Computed values

1. Co2RuGa intermetallic (Fm-3m): r2SCAN bulk modulus B_0 209 GPa
2. N3SO2F (P2_12_12_1): r2SCAN+rVV10 bulk modulus B_0 9 GPa